rutile (titanium dioxide), Al–F defect pair (Al$_{\mathrm{Ti}}$–F$_{\mathrm{O}}$), charge -1, spin 1/2, about C1 symmetry, nucleus: Ti with 6 O at 1.98 to 2.04 Å, with the most spin / hybrid DFT (HSE06) (remark: hardly checked against measurements for such a metal; much of the isotropic part may be the PAW potential's error; the orbital term is left out, and may be large) / isotropic ⁴⁷Ti hyperfine coupling a: 30.1 MHz